DFT results

Mn(SeO3)2 (P21/c), 300 K by r2SCAN+U → median speed (heat carriers along the worst direction) 1.8 km/s, median lifetime (heat carriers along the worst direction) 27 ps
Sr3In2P4 (Pnnm), 300 K by r2SCAN+rVV10 → median speed (heat carriers along the best direction) 2.1 km/s, median lifetime (heat carriers along the best direction) 13 ps
ZrSiTe4 (Cmc21), at 300 K by r2SCAN+rVV10 → median speed (heat carriers along the best direction) 1.5 km/s, median lifetime (heat carriers along the best direction) 24 ps
FrZnI3 (Cmc21), at 300 K by r2SCAN+rVV10 → median speed (heat carriers along the best direction) 0.79 km/s, median lifetime (heat carriers along the best direction) 3.9 ps